First-principles data

Within PBEsol, W2Co5Mo [Cmmm] (remark: doubtful: the cell and its end members may not have kept one structure) is found to have an E_mix (ref. WMo3 and WCo3, both P2/m) of -3.382 meV/atom.
W2Co3Mo3 [C2] was studied in MACE-MPA-0 (machine-learned potential) (remark: doubtful: the cell and its end members may not have kept one structure), where its E_mix (ref. WMo3 and WCo3, both P2/m) equals 150.5 meV/atom.